Simulation summary

Q: What does r2SCAN meta-GGA give for a sheet of SnCdSe2 (+3% uniaxial strain along a shortest lattice vector)?
A: The harmonic average of the effective mass of holes over crystal directions is 0.693 m_e, the strain energy is 3.901 meV atom⁻¹ and the uniaxial stress as force per unit width (positive for tension) is 0.779 N/m.

Task: estimate the r2SCAN+D3(BJ) result for ordered SnPtS₃.₅Se₀.₅ (space group Cm, monoclinic) (under uniaxial strain of -1.5% in the [100] direction).
Answer: harmonic average of the effective mass of holes over crystal directions 0.892 m_e, strain energy 0.383 meV atom⁻¹ and uniaxial stress (tension positive) -0.319 GPa

Q: What does DFT (PBE) give for Na2H2SbBr (space group Pm) (remark: doubtful)?
A: The harmonic average of the effective mass of holes over crystal directions is 0.744 m_e.

Q: What does DFT (PBEsol) give for Al₃BP₂As₂ (space group Pmm2, orthorhombic)?
A: The harmonic average of the effective mass of holes over crystal directions is 0.283 m_e.

Task: estimate the DFT (PBE) result for YSc3AlN5 (space group Cm) (remark: doubtful: the gap is so narrow that the bands may be inverted).
Answer: harmonic average of the effective mass of holes over crystal directions 0.417 m_e

Task: estimate the GLLB-SC result for ordered ZnS₀.₂₅Se₀.₃₇₅Te₀.₃₇₅ (space group Pm, monoclinic) (-3% equibiaxial strain in (001)).
Answer: harmonic average of the effective mass of holes over crystal directions 0.291 m_e

Task: estimate the DFT (PBE) result for a two-dimensional crystal of MnI₂ (+2% uniaxial strain along the shortest lattice vector) (remark: doubtful).
Answer: harmonic average of the effective mass of holes over crystal directions 0.622 m_e

Q: What does PBE+D3(BJ) give for Li₂Nb₄O₁₁ (space group C2/m, monoclinic) (at 12 GPa) (remark: doubtful)?
A: The harmonic average of the effective mass of holes over crystal directions is 3.661 m_e.

Q: What does AM05 give for BeZnS₂ (space group R3m, rhombohedral) (+3% equibiaxial strain in (0001))?
A: The harmonic average of the effective mass of holes over crystal directions is 0.532 m_e, the strain energy is 15.61 meV atom⁻¹ and the average in-plane normal stress (+ tensile, − compressive) is 4.731 GPa.

Task: estimate the r2SCAN meta-GGA result for Al₂Ga₄P₃As₃ (space group P1, triclinic) (-3% strain along [010], no Poisson relaxation).
Answer: harmonic average of the effective mass of holes over crystal directions 0.236 m_e, strain energy 9.831 meV atom⁻¹ and uniaxial stress (tension positive) -4.981 GPa

Task: estimate the PW91 result for LaScO₃ (space group P3m1, trigonal).
Answer: harmonic average of the effective mass of holes over crystal directions 2.122 m_e

Task: estimate the DFT (PBE) result for Sc₃AlO₆ (space group Cm, monoclinic).
Answer: harmonic average of the effective mass of holes over crystal directions 2.529 m_e

Task: estimate the DFT (PBE) result for Li4SrSe2Br2 (space group P4/mmm) (+0.75% uniaxial strain along [110]).
Answer: harmonic average of the effective mass of holes over crystal directions 0.856 m_e, strain energy 0.152 meV atom⁻¹ and uniaxial stress (tension positive) 0.292 GPa

Task: estimate the AM05 result for alpha-Li₃AlH₆ (+3% strain along [0001], no Poisson relaxation).
Answer: harmonic average of the effective mass of holes over crystal directions 0.942 m_e

Task: estimate the LAK result for ordered ScTa₀.₅Nb₀.₅O₄ (space group P2, monoclinic) (remark: doubtful).
Answer: harmonic average of the effective mass of holes over crystal directions 2.578 m_e

Task: estimate the revPBE result for Mg₂LaTaO₆ (space group R3̄, rhombohedral) (+2% equibiaxial strain in (0001)) (remark: doubtful).
Answer: harmonic average of the effective mass of holes over crystal directions 1.413 m_e